Computed values

SiOCH model surface of methylated a-SiO2 (2.8 Si-CH3/nm², 1.4 OH/nm²), reaction O-H* + Hf(MeCp)2Me2 → O-Hf(MeCp)Me2* + MeCpH (Hf(MeCp)2Me2 = dimethylbis(methylcyclopentadienyl)hafnium), 1.45 nm² supercell, gas pressure 10 Pa by transition-state theory on optB88-vdW//r²SCAN+rVV10 (remark: r2SCAN+rVV10 missed its lab check on sticking probabilities; one patch of a glass that a learned potential made; the slab may have a lower form; with estimated vibrations) => decadic logarithm of the rate coefficient in s⁻¹ for reaction out of the adsorbed state at 250 °C 0.3
amorphous HfO2 with 6.7 OH/nm², reaction C3H9Si* + H2O → C3H10OSi + H* at a full inhibitor layer of (diethylamino)trimethylsilane (bound by SiMe3(NEt2) + H* → SiC3H9* + C4H11N; 2.5 per nm²), 1.19 nm² supercell, gas pressure 10 Pa by transition-state theory on optB88-vdW//r²SCAN+rVV10 (remark: r2SCAN+rVV10 missed its lab check on layers' densities and losses; one patch of a glass that a learned potential made; with estimated vibrations) => decadic logarithm of the rate coefficient in s⁻¹ for reaction out of the adsorbed state at 250 °C -7.0
a-Si3N4 with 4.3 NH2/nm² and 4.3 NH/nm², reaction [C5H7O2]* + RuCp2 → C5H5* + [C5H7O2]Ru(C5H5) (RuCp2 = bis(cyclopentadienyl)ruthenium) at a full inhibitor layer of acetylacetone (enol) (bound by Hacac + NH2* → C5H7O2* + NH3; 3.4 per nm²), 1.16 nm² supercell, gas pressure 10 Pa by transition-state theory on ωB97M-V//r²SCAN+rVV10 (remark: not checked against measurements; from a constrained structure, not a true saddle; its edge-sharing tetrahedra may be unusually reactive; one patch of a glass that a learned potential made; the slab has a lower form; with estimated vibrations) => decadic logarithm of the rate coefficient in s⁻¹ for reaction out of the adsorbed state at 250 °C -58.8
bare W(110), reaction MoOF4 → MoF4* + O* at a full inhibitor layer of acetylacetone (enol) (bound by Hacac → C5H7O2* + ½ H2; 2.7 per nm²), 1.48 nm² cell, gas at 10 Pa by transition-state theory on optB88-vdW//r²SCAN+rVV10 (remark: not checked against measurements; from a constrained structure, not a true saddle; the adsorbed precursor is ionized, so this holds only at about one per cell; with estimated vibrations) => decadic logarithm of the rate coefficient in s⁻¹ for reaction out of the adsorbed state at 400 °C -2.4
bare copper(111), reaction Ru(dmbd)(CO)3 → Ru(dmbd)(CO)2* + CO* (Ru(dmbd)(CO)3 = tricarbonyl(2,3-dimethylbutadiene)ruthenium) at a full inhibitor layer of ethanol (bound by EtOH → C2H5O* + ½ H2; 4.7 per nm²), less one molecule per cell,, 1.48 nm² supercell, gas pressure 10 Pa by transition-state theory on rev-vdW-DF2//r²SCAN+rVV10 (remark: not checked against measurements; an unconfirmed saddle; the inhibitors move aside, over an unknown barrier; the top may be a constrained point on the way into the layer; with estimated vibrations) => decadic logarithm of the rate coefficient in s⁻¹ for reaction out of the adsorbed state at 250 °C 1.7
bare ruthenium(0001), reaction RuCpEt(CO)2 → Ru(C5H5)Et(CO)* + CO* (RuCpEt(CO)2 = dicarbonyl(cyclopentadienyl)(ethyl)ruthenium) at a full inhibitor layer of aniline (bound by aniline → C6H6N* + ½ H2; 1.9 per nm²), less one molecule per cell,, 1.57 nm² supercell, gas pressure 10 Pa by transition-state theory on optB88-vdW//r²SCAN+rVV10 (remark: not checked against measurements; with estimated vibrations) => decadic logarithm of the rate coefficient in s⁻¹ for reaction out of the adsorbed state at 250 °C 11.3
amorphous Al2O3 with 7.2 OH per nm², reaction [CHO2]* + MoCl5 → Cl* + [CHO2]MoCl4* at a full inhibitor layer of HCOOH (bound by HCOOH + OH* → CHO2* + H2O; 4.5 per nm²), 1.11 nm² cell, gas at 10 Pa by transition-state theory on rev-vdW-DF2//r²SCAN+rVV10 (remark: not checked against measurements; an unconfirmed saddle; one patch of a glass that a learned potential made; the slab has a lower form; with estimated vibrations) => decadic logarithm of the rate coefficient in s⁻¹ for reaction out of the adsorbed state at 400 °C 3.3
H/O/TiN(111) with a full O layer on the next-layer N sites and an H:O ratio of 1:3, H sitting on O, reaction O-H* + MoOCl4 → O-MoCl4(OH)*, 0.93 nm² supercell, gas pressure 10 Pa by transition-state theory on optB88-vdW//r²SCAN+rVV10 (remark: r2SCAN+rVV10 missed its lab check on sticking probabilities; includes a rearrangement of the surface) => decadic logarithm of the rate coefficient in s⁻¹ for reaction out of the adsorbed state at 250 °C 8.7